Ni3Co3S8 (space group R-3m) by DFT-r2SCAN => average Bader volume of Ni 9.3 Å^3, average Bader volume of Co 11.2 Å^3, average Bader volume of S 18.9 Å^3
Y2MgMnC (space group P4/mmm, No. 123) by DFT-r2SCAN => CIELAB lightness 71, redness (a*) -2, CIE 1976 b* coordinate -1, CIELAB chroma C* 2